Computed values

We ran r2SCAN meta-GGA on P→Al substitution (P in place of Al) at the Σ3 (111)[1-10] symmetric tilt GB in CsCl-structure RuAl (one solute per 0.62 nm² of GB, occupying the Al site that is most compressed) (remark: not checked against measurements) and found that its energy change on moving the solute from a substitutional site in bulk RuAl to the segregation site is -0.14 eV.